MS0 run on RhTi₃ (space group Fm3̄m, cubic) (remark: not the ground state) finished: heat of formation = -0.48 eV/atom
GGA-PBEsol run on Pd₂Ba₂SiGe₅ (space group Amm2, orthorhombic) (remark: without LO-TO splitting) finished: maximum zone-center phonon frequency (no LO-TO splitting) = 287 cm^-1
r²SCAN run on NbMoSi2 (space group P3m1), on the lattice of NbMoAs2 (remark: doubtful) finished: phonon-limited basal-plane resistivity at room temperature = 76.60 μΩ-cm, phonon contribution to the c-axis resistivity at room temperature = 200.7 μΩ-cm, λ = 0.368, electronic mean free path at room temperature = 3.610 nm
r²SCAN run on Al₂Ga₂As₃Sb (space group R3m, rhombohedral) finished: minimum optical phonon frequency ω_min at the Γ point (imaginary modes negative) = 47.91 cm^-1, average lattice thermal conductivity at room temperature = 29.36 W/(m·K), phonon thermal conductivity perpendicular to the c-axis at room temperature = 35.01 W/(m·K), average κL at room temperature (isotopically pure) = 29.83 W/(m·K)
GLLB-SC run on ZnTe (space group F-43m), +0.75% shear strain between [110] and [001] finished: calculated band gap Eg = 1.93 eV; vs measured: unstrained ZnTe (F-43m): band gap 2.26 eV (298 K)
N12 run on ordered Ga₀.₅Al₀.₅N (space group P4/mmm, tetragonal), ε_[100] = -3%, uniaxial finished: calculated smallest direct gap = 2.691 eV
r²SCAN run on VNbCSn (space group P-3m1) finished: electronic density of states near the Fermi level (within about 0.2 eV) = 0.528 states/eV per atom
N12 run on Zn₃HgSe₂Te₂ (space group P3m1, trigonal), uniaxially strained by +3% along [112̄0], zero transverse strain finished: E_strain = 4.627 meV atom⁻¹, axial stress under uniaxial loading (tensile positive) = 2.039 GPa